clean NiSi(010) (Pnma setting, b the shortest axis), I atom (bonded to Hf, and to Si of the surface) of intact adsorbed HfI4, coverage 0.89 per nm²
functional: PBEsol ΔSCF on r2SCAN+rVV10 geometries
remark: its lab check passed, but had no case like this; the thin slab distorts; the surface is metastable, as it has a lower form; partly dissociated, with a bond stretched by over 18%; at best metastable, as a reacted form is lower
E_B(I 3d5/2) (E_F = 0, calibrated to one experimental line): 619.53 eV

amorphous In-Ga-Zn oxide (In:Ga:Zn = 1:2:1), O atom (bonded to 2 In and 1 Ga; 2.33 Å from the defect) at interstitial H (charge -1; as a hydroxyl; nearest metals Ga at 2.4 Å, Ga at 2.4 Å, In at 2.8 Å, Ga at 2.9 Å and Ga at 3.0 Å)
functional: LAK on r2SCAN geometries
remark: such values missed their lab check; a learned potential made the glass; it may ionize in a larger cell; metals trap two of the electrons, and in HSE06 such forms are almost never as stable as charge +1; includes a lasting rearrangement of the glass; the sign means little, as η is near 1
¹⁷O QCC (C_Q): -4.53 MHz

product complex of the gas-phase protolysis Rh(C2H4)2Cp + PH3 → Rh(C2H4)2(PH2) + CpH, singlet
functional: PBE0-D3(BJ)//ωB97X-D3(BJ)
remark: not checked against measurements
enthalpy at 298 K with respect to the infinitely separated reactants: 28.3 kJ/mol

NbAs (I41md), free-standing 0.69 nm thick (100) film, 4 atomic layers, with 2.4 F atoms/nm² adsorbed in an ordered layer on the top face, 300 K, current along [001]
functional: PBEsol on rescaled r2SCAN geometries
remark: not checked against measurements; a slightly lower magnetic state may exist
ballistic conductance per unit width for a Fermi level shift of -0.2 eV: 0.984 G₀/nm
ballistic conductance per unit width for a Fermi level shift of -0.1 eV: 1.47 G₀/nm
ballistic conductance per unit width for a Fermi level shift of +0.1 eV: 1.95 G₀/nm
ballistic conductance per unit width for a Fermi level shift of +0.2 eV: 1.76 G₀/nm

otherwise uncovered (10-10) GaN at a lateral lattice strain of −1.5%, reaction NH3(g) + CH3* → NH2* + CH4(g) (exchange with a surface group; the molecule's H atom bonds to the surface group's C atom, and the rest of the molecule stays on the surface) at a surface Ga atom, a neighbouring N bears H, 1.28 nm² cell
functional: r2SCAN+rVV10
remark: the saddle covers only a later part of the step
q_B(reacting Ga, TS): 1.71 e
q_B(reacting C, TS): -0.44 e
q_B(reacting N, TS): -1.26 e
q_B(reacting H, TS): 0.37 e

NiCl₂(10-14) surface with one added formula unit of NiCl₂, reaction Ni* + 2 Cl* + 2 HBr(g) → NiBr2(g) + 2 HCl(g) at the added Ni atom (originally bonded to 4 Cl), 1.44 nm² cell
functional: RPBE//r2SCAN+rVV10
remark: r2SCAN+rVV10 missed its lab check on which materials etch; its electronic state is in doubt
overall reaction energy, normalized per atom removed: -0.12 eV

(CH₃)₂NNH₂(ad) → CH₃N(CH₂)NH₂(ad) + H(ad) on Cp/Rh(111) (Cp precoverage 1.9 × 10¹⁴ cm⁻²), 1.57 nm² cell
functional: RPBE//rev-vdW-DF2
remark: any barrier to entering the layer is left out
E_TS − E(gas-phase reactant): 1.07 eV

amorphous Ga-Zn-O with Ga:Zn = 5:1, O atom (bonded to 3 Ga; 2.77 Å from the defect) (the lower in coupling of 2 such) at an O vacancy holding one H (charge +1; as H on metal; the missing O was bonded to 2 Ga and 1 Zn; nearest metals Ga at 2.0 Å, Ga at 2.0 Å, Zn at 2.6 Å, Ga at 3.1 Å and Ga at 3.3 Å)
functional: LAK on r2SCAN geometries
remark: such values missed their lab check; a learned potential made the glass
¹⁷O QCC (C_Q): 5.13 MHz

bare (100) face of Si with tilted dimers in p(2×2) periodicity, one impact of a neutral 25 eV Ar atom, incident along the normal, on a line that passes 1.31 Å from Si 0.7 Å below the top and 0.90 Å from Si 1.4 Å below the top, slab at 0 K
functional: r2SCAN+rVV10 on r2SCAN geometries
remark: not checked against measurements; one trajectory, not a mean
ΔE from the pre-impact slab and free projectile to the relaxed slab and everything that left it, at rest: 1.78 eV

α-Ga₂O₃ (R-3c) with W at 3.12% of the Ga positions and a dopant density of 1.3 × 10²¹ /cm³, periodic array of neutral dopants, at the undoped r2SCAN lattice, site symmetry 3, no spin-orbit coupling
functional: r²SCAN
remark: not checked against measurements
magnetic moment per dopant atom: 2.93 μ_B
local magnetization on W: 2.22 μ_B
spin moment on the atoms adjacent to W: 0.13 μ_B

freestanding (-111)-oriented monoclinic ZrO₂ (P21/c) thin film with a thickness of 6 cation layers, bare, doped with 1 N for O and 1 F for O per 44 Å² cell, dopants in the outermost cation layer
functional: LDA on r2SCAN+rVV10 geometries
remark: not checked against measurements
N substitution energy, HF and NH₃ consumed and H₂O produced: 0.909 eV per N
doping-induced change in the vacuum level difference (dopant-side surface minus opposite surface): -0.27 eV

H-covered Ge(001)-2×1, reaction Si3H8(g) + H* → Si2H5* + SiH4(g) (exchange with a surface group; the molecule's Si atom gives one of its own H atoms to the leaving group, and takes the surface's) at a surface Sn atom next to Ge, 2.56 nm² cell
functional: transition-state theory on ωB97M-V//r2SCAN+rVV10
remark: not checked against measurements; a lower path may exist
log10(rate/s⁻¹) per free site from the gas at 1 Torr, 300 °C: -9.1
log10(rate/s⁻¹) per free site from the gas at 1 Torr, 400 °C: -7.5
log10(rate/s⁻¹) per free site from the gas at 1 Torr, 500 °C: -6.3
log10 of the rate constant in s⁻¹ from the adsorbed state at 300 °C: -2.0
log10 of the rate constant in s⁻¹ from the adsorbed state at 400 °C: 0.2
log10 of the rate constant in s⁻¹ from the adsorbed state at 500 °C: 1.9

zinc-blende gallium(III) phosphide (F-43m), I-on-P substitution
functional: G₀W₀@r2SCAN + r2SCAN relaxation energies
remark: a charge may not be stable; not converged with the cell's size; not checked against measurements
(2+/+) double donor level above the valence band: 1.81 eV
(+/0) donor level above the valence band: 1.88 eV

a shorted capacitor of wurtzite Al0.86B0.14N (0001) between Ta(111) electrodes, 8 cation planes thick, ordered alloy with zigzag chains of the rarer cation, bcc Ta strained to fit the film, single domain, planes counted from the interface that the polarization points away from
functional: r2SCAN+rVV10
remark: not checked against measurements; an electrode reconstructed; an interface reacted
layer-averaged cation Bader charge (cation layer 7): 2.36 e
layer-averaged cation Bader charge (cation layer 8): 1.91 e

Si–O bond cleavage in Si(OH)₃-OPO(OH)₂ (a cluster model of phosphosilicate glass) by H₂F₃⁻ in aqueous solution, 3 further explicit waters, etchant at 1 mol/L, associative path
functional: ωB97M-V/SMD//B3LYP-D4
remark: this method missed its lab check
Gibbs free energy of the product complex relative to the separated reactants at 25 °C: -38.7 kJ/mol

gaseous Al(O2CH)2, name: bis(formato)aluminium
functional: G0W0@ωB97X-D3(BJ)//ωB97X-D3(BJ)
remark: not checked against measurements
binding energy of occupied level 7 counted down from the HOMO, degenerate levels counted once: 16.1 eV
binding energy of occupied level 8 counted down from the HOMO, degenerate levels counted once: 16.5 eV
binding energy of occupied level 9 counted down from the HOMO, degenerate levels counted once: 16.9 eV
binding energy of occupied level 10 counted down from the HOMO, degenerate levels counted once: 17.4 eV
binding energy of occupied level 11 counted down from the HOMO, degenerate levels counted once: 17.9 eV
binding energy of occupied level 12 counted down from the HOMO, degenerate levels counted once: 21.2 eV

trimolybdenum silicide (Pm-3n), interstitial S atom, most stable site, S taken from S2 gas
functional: r2SCAN+rVV10 on rescaled r2SCAN geometries
remark: not checked against measurements
solution energy E_sol excluding zero-point energy: 4.94 eV
energy of dissolution (r2SCAN ZPVE included): 5.00 eV

amorphous In-Zn oxide (In:Zn = 1:5), In atom (bonded to 5 O; 3.79 Å from the defect) at interstitial H (charge -1; as a hydroxyl; nearest metals Zn at 2.4 Å, Zn at 2.6 Å, Zn at 2.7 Å, Zn at 2.9 Å and Zn at 3.0 Å)
functional: r²SCAN
remark: such values missed their lab check, which had only other elements; a learned potential made the glass; it may ionize in a larger cell; metals trap two of the electrons, and in HSE06 such forms are almost never as stable as charge +1
¹¹⁵In C_Q: 254 MHz
asymmetry η_Q of the quadrupole coupling tensor: 0.52

the aqueous cleavage of the In-O bond of InF2(H2O)-OIn(OH)2(H2O) (a cluster model of In2O3) by HF, 3 further explicit waters, etchant at 1 mol/L, a path on which the metal first binds the new group
functional: ωB97M-V/SMD//B3LYP-D4
remark: this method missed its lab check; includes the metal's uptake of water; the metal may hold too few waters; forms with a further bridge, which can be much lower, were left out
ΔG(separated reactants → reactant complex) at 25 °C: -86.4 kJ/mol
G(TS1) − G(separated reactants) for In–F formation at 25 °C: -52.6 kJ/mol
Gibbs free energy of the product complex relative to the separated reactants at 25 °C: -71.8 kJ/mol

hydrogen interstitial near the heterointerface of an amorphous ZrO₂ film on amorphous Al₂O₃, 4.2 Å into the amorphous ZrO2 from interface 2, bonded to 1 O at charge +1, bonded to 2 Zr at charge -2
functional: HSE06
remark: one site in one model; a metastable level; the glass itself may hold the carrier; the H stays a proton, with its electrons on the stack's own atoms; this method missed its lab check; includes rebonding
ε_vert(0→+1) − E_VBM(a-ZrO₂): 3.36 eV
relaxation energy after the vertical transition from charge 0 to +1: 1.25 eV
ΔQ = (Σ m_i ΔR_i²)^½ between charge states +1 and 0: 13.2 amu^½ Å

GaAlAs₂:Be (P-4m2, [Be] = 6.8×10²⁰ cm⁻³, 6.25% of Ga sites), ordered alloy, periodic array of neutral dopants, at the undoped r2SCAN lattice, no spin-orbit coupling
functional: TASK on r2SCAN geometries
remark: not checked against measurements
height of the zone-center valley above the bottom of the conduction band in the pure host: 0.160 eV
change in Γ-valley energy upon doping, measured from the conduction band edge: 0.004 eV
Γ→M conduction valley energy at fraction 0.94 relative to the conduction band edge (undoped host): 0.352 eV
Δ energy of the conduction valley 0.94 of the way from Γ to M above the CBM, doped vs. undoped: -0.007 eV

clean (001) face of TiSi₂ in the C54 structure, surface Si atom (bonded to 2 Si and 3 Ti, and to O of the adsorbate; level with the adsorbate-free surface's top heavy atom) beside intact adsorbed HCHO, coverage 0.64 per nm²
functional: r2SCAN+rVV10
remark: the thin slab distorts; the surface is metastable, as it has a lower form
shortest Si–Si bond length: 2.51 Å
Si-Si bond length (max): 2.54 Å
smallest bonded Si–Ti distance: 2.60 Å
Si-Ti bond length (max): 2.95 Å
silicon–oxygen bond distance to the adsorbate: 1.80 Å

Na-substituted m-phase HfO₂ (P21/c) with a Na cation fraction of 6.25% and a compensating O-vacancy fraction of 4.69%, stress-free, one quasi-random Hf30Na2O61 cell
functional: GGA-PBEsol
remark: not checked against measurements
energy above the polar orthorhombic phase (Pca2_1): -47.5 meV per formula unit

reaction Ti(CH₃)Cl₃* + SiH₃* → Ti(CH₃)Cl₂* + SiH₃Cl* on the Si/Ti-terminated Ti₅Si₃(0001) surface
functional: r2SCAN+rVV10//rev-vdW-DF2
remark: the same calculation in rev-vdW-DF2 missed its lab check; run without spin, with rev-vdW-DF2's change with spin added; the program warned about an electronic state; a lower minimum lies just before the saddle; no saddle was found on the path
maximum energy along the proposed reaction path, relative to the separately adsorbed reactants: 1.18 eV

Cu on Si's site near the interface of pseudomorphic Si0.75Ge0.25 on Si(001), 2.0 Å into the Si from interface 1, at a site bonded to 4 Si, Fermi level at the VBM of Si0.75Ge0.25, against fcc Cu and Si
functional: HSE06
remark: one site in one model; a hybrid's energy for a metal is a doubtful reference; not checked against measurements
ΔE_f, charge state +1: 2.80 eV
ΔE_f, charge state 0: 2.70 eV
ΔE_f, charge state -1: 2.94 eV
ΔE_f, charge state -2: 3.62 eV
ΔE_f, charge state -3: 4.70 eV

free-standing (101)-oriented anatase TiO₂ film (I41/amd, 6 cation layers thick), 2×1 cell, bare, doped with 1 Zn for Ti and 1 O vacancy per 39 Å² cell, dopants in the middle layers
functional: r2SCAN+rVV10
remark: not checked against measurements; the k-mesh can miss a band edge
ionization energy (IE) on the side with the higher vacuum energy: 7.69 eV
ionisation potential referenced to the lower of the two faces' vacuum levels: 7.61 eV
electron affinity of the surface with the higher vacuum level: 4.96 eV
EA (lower-vacuum-level face): 4.87 eV
theoretical E_g (counting any surface states): 2.74 eV

non-inverted GaS bilayer with AbbA AbbA stacking (sites lettered from the bottom, anions in capitals), at +4% biaxial strain, sites lettered from the bottom, anions in capitals
functional: optB86b-vdW
remark: not checked against measurements
stacking energy relative to AbbA BccB: 79.01 meV per unit cell
vertical distance between the nearest atomic planes of adjacent layers: 3.754 Å

HF₂⁻/NH₄⁺ etching of the Si-H bond of SiF₃-H in water, 3 further explicit waters, etchant at 1 mol/L, its parts already together, associative path
functional: r2SCAN-D4/SMD//B3LYP-D4
remark: this method missed its lab check; in ωB97M-V/SMD it lies below a neighboring minimum, so is no barrier from that side
relative Gibbs energy of TS3 (Si-O scission and H transfer, 25 °C, separated reactants = 0): -12.3 kJ/mol

zinc-blende gallium(III) arsenide (F-43m), Os-on-Ga substitution, charge 0, spin 1/2, about C3v symmetry, nucleus: As with 1 Os at 2.38 Å and 3 Ga at 2.46 to 2.49 Å, 2.38 Å from the atom with the most spin, mean of 3 alike
functional: HSE06
remark: sensitive to the k-mesh; rough, as it's sensitive to the k-mesh; the isotropic part lacks core polarization; in a test radical the isotropic part was over 25% off the all-electron value
smallest-magnitude principal value of the ⁷⁵As hyperfine tensor: -12.9 MHz
principal HFCC A(⁷⁵As), intermediate in magnitude: -16.2 MHz
⁷⁵As principal hyperfine coupling constant of largest magnitude: -25.3 MHz

B3 aluminium arsenide, Zn-on-Al substitution, in its lowest form at each charge
functional: HSE06
remark: not checked against measurements
isotropic elastic dipole in charge state -1 with the Fermi level at the VBM (positive for lattice expansion): 0.4 eV

amorphous In-Ga-Zn-O (In:Ga:Zn = 2:3:1), O atom (bonded to 1 In, 1 Ga and 1 Zn; 2.43 Å from the defect) at an O vacancy (charge +2; the missing O was bonded to 1 In, 1 Ga and 1 Zn; nearest metals Zn at 1.7 Å, Ga at 1.9 Å, In at 2.3 Å, Ga at 3.5 Å and Ga at 3.8 Å)
functional: LAK on r2SCAN geometries
remark: such values missed their lab check; a learned potential made the glass
¹⁷O QCC (C_Q): 3.96 MHz

w-aluminium nitride, C-on-Al substitution, net spin 0 μB at charge -1 and 1 μB at charge -2, in a metastable form at charge -1
functional: DD-r2SCAN
remark: it has rearranged away from the named sites; one charge is never the lowest (negative U); one vibration describes it poorly; from an extrapolated curve; such barriers missed their lab check, and real ones can be far lower
Marcus activation energy for electron capture by the defect in charge state -1: 0.11 eV